Simulation summary

Fe2Co3Ge (P-3m1), -1% uniaxial strain along [0001]; GGA-PBEsol; lowest optical-branch frequency at the BZ center (negative for an imaginary mode) 157.5 1/cm
platinum, +1% uniaxial strain along [001]; DFT-LDA; density of states within about 0.2 eV of the Fermi energy 1.726 states/eV per atom; mean Fermi velocity ⟨vF⟩ 4.449 10⁵ m/s; total energy per atom referenced to zero strain 0.786 meV atom⁻¹; uniaxial stress (tension positive) 1.704 GPa